| Compound | Symmetry | Case | Theory | Remark | Energy of formation [eV/atom] |
|---|---|---|---|---|---|
| Pt3TeS2Se3 | - | two-dimensional crystal | PET-OMat-S (machine-learned potential) | - | -0.37 |
| SbGaSe2S | Pm | - | PBE | doubtful: it includes the strain energy of another functional's geometry | -0.41 |